Calculated properties

La2HgGe2 in P4/mbm; r2SCAN meta-GGA; average Bader volume of La 23.8 Å³; average Bader volume of Hg 31.6 Å³; average Bader volume of Ge 26.3 Å³
CrB-type NdPt; r2SCAN meta-GGA; average Bader volume of Nd 19.7 Å³; average Bader volume of Pt 28.5 Å³
K₃Cd₂OsO₆ in No. 12; r2SCAN meta-GGA; average Bader volume of K 17.4 Å³; average Bader volume of Cd 15.2 Å³; average Bader volume of Os 11.1 Å³; average Bader volume of O 13.3 Å³
Ca₂NiVO₆ in No. 11; r²SCAN+U; average Bader volume of Ca 11.0 Å³; average Bader volume of Ni 7.5 Å³; average Bader volume of V 6.1 Å³; average Bader volume of O 11.7 Å³
Y2RhIr4Ge3 in P-4m2; r2SCAN meta-GGA; average Bader volume of Y 14.8 Å³; average Bader volume of Rh 17.1 Å³; average Bader volume of Ir 21.8 Å³; average Bader volume of Ge 14.3 Å³
AcTiTaO₆ in No. 5; r2SCAN meta-GGA; average Bader volume of Ac 21.7 Å³; average Bader volume of Ti 6.9 Å³; average Bader volume of Ta 9.1 Å³; average Bader volume of O 14.5 Å³
BaGaAlSe4 in P4/nbm; r²SCAN+rVV10; average Bader volume of Ba 27.9 Å³; average Bader volume of Ga 13.9 Å³; average Bader volume of Al 6.0 Å³; average Bader volume of Se 37.1 Å³
BaAl2 in Imma; r2SCAN meta-GGA; average Bader volume of Ba 28.0 Å³; average Bader volume of Al 26.8 Å³
C₂₈H₂₈CoN₂O₆ in No. 2; r²SCAN+rVV10; average Bader volume of N 11.3 Å³; average Bader volume of H 6.1 Å³; average Bader volume of Co 8.8 Å³; average Bader volume of C 9.8 Å³; average Bader volume of O 14.9 Å³
Ca₁₀(AsO₄)₆S in No. 147; r2SCAN meta-GGA; average Bader volume of Ca 12.4 Å³; average Bader volume of As 7.4 Å³; average Bader volume of O 15.1 Å³; average Bader volume of S 36.7 Å³
NbCrPt₂ in No. 123; r2SCAN meta-GGA; average Bader volume of Nb 12.9 Å³; average Bader volume of Cr 10.6 Å³; average Bader volume of Pt 18.7 Å³
RaY₂NiO₅ in No. 71; r²SCAN+U; average Bader volume of Ra 25.5 Å³; average Bader volume of Y 12.4 Å³; average Bader volume of Ni 8.7 Å³; average Bader volume of O 13.4 Å³
Li₃LaBi₂ in No. 164; r2SCAN meta-GGA; average Bader volume of Li 4.1 Å³; average Bader volume of La 25.4 Å³; average Bader volume of Bi 54.9 Å³
Sr₂NiTiO₆ in No. 225; r²SCAN+U; average Bader volume of Sr 14.8 Å³; average Bader volume of Ni 6.5 Å³; average Bader volume of Ti 6.7 Å³; average Bader volume of O 11.5 Å³
Mn₅Ge₃B in No. 193; r2SCAN meta-GGA; average Bader volume of Mn 10.7 Å³; average Bader volume of Ge 16.2 Å³; average Bader volume of B 9.5 Å³
CsKSnSe₂S in No. 12; r²SCAN+rVV10; average Bader volume of Cs 39.9 Å³; average Bader volume of K 22.9 Å³; average Bader volume of Sn 20.3 Å³; average Bader volume of Se 44.8 Å³; average Bader volume of S 36.5 Å³